## triclinic C14H32Cl8Fe2N4O6 (#2)
r2SCAN+rVV10 results
nearest neighbours (H–Cl): 2.29 Å

## triclinic LiHg2Cl5 (#1)
r2SCAN+rVV10 results
nearest neighbours (Hg–Cl): 2.30 Å
nearest neighbours (Li–Cl): 2.49 Å

## Zr3Pd3Al2 (P63/mcm)
r²SCAN results
nearest neighbours (Al–Al): 2.65 Å
nearest neighbours (Zr–Pd): 2.71 Å

## monoclinic Fe4ZnN (#15)
r²SCAN results
nearest neighbours (Fe–N): 1.91 Å
nearest neighbours (Fe–Zn): 2.56 Å

## Zr3InCN (P-3m1)
r²SCAN results
nearest neighbours (Zr–C): 2.25 Å
nearest neighbours (Zr–N): 2.28 Å
nearest neighbours (Zr–In): 3.13 Å

## monoclinic MnGeF6 (#14)
r2SCAN+U results
nearest neighbours (Ge–F): 1.80 Å
nearest neighbours (Mn–F): 2.11 Å

## Co5MnSe8 (F-43m)
r²SCAN results
nearest neighbours (Co–Se): 2.38 Å
nearest neighbours (Mn–Se): 2.44 Å

## Ag2F5 (C2/m)
r²SCAN results
nearest neighbours (Ag–F): 1.91 Å

## trigonal KBiVBr6 (#163)
r2SCAN+U+rVV10 results
nearest neighbours (V–Br): 2.66 Å
nearest neighbours (Bi–Br): 2.87 Å
nearest neighbours (K–Br): 3.22 Å

## hexagonal YScAu (#189)
r²SCAN results
nearest neighbours (Sc–Au): 2.72 Å
nearest neighbours (Y–Au): 2.94 Å

## A15 Mo3Pt
r²SCAN results
nearest neighbours (Mo–Mo): 2.49 Å
nearest neighbours (Mo–Pt): 2.79 Å

## Rb3AuCl6 (P21/c)
r2SCAN+rVV10 results
nearest neighbours (Au–Cl): 2.31 Å
nearest neighbours (Cl–Cl): 3.13 Å
nearest neighbours (Rb–Cl): 3.22 Å